YScAlIn3Te6 (C2) was studied in optB86b-vdW (remark: doubtful: it includes the strain energy of another functional's geometry), where its formation energy referenced to the C2/m phases of YSc2In3Te6 and YAl2In3Te6 equals 7.129 meV/atom.